First-principles data

[HSE06] Cr₂₃C₆ (space group Fm3̄m): density of states within about 0.4 eV of the Fermi level = 0.516 states/eV per atom
[PBEsol+DMFT] MoSi2-type Ti₂Pd (space group I4/mmm), bismuth atom occupying a titanium lattice site, dopant: Bi, 25%: largest lasting moment of a d shell in the paramagnet = 0.353 μB, largest instantaneous moment of a d shell = 1.720 μB
[r²SCAN] Ti4AuGaC2 (space group P-6m2), neutral Ti vacancy (site 2 of 2), 32-atom cell (remark: doubtful: the average over energy may be far from the value at the Fermi level itself, and can even change the other way): density of states within about 0.4 eV of the Fermi level = 0.544 states/eV per atom
[HSE06] Sc₈InS₄ (space group I4/m), (101) slab, d_slab = 10.3 Å: work function = 3.27 eV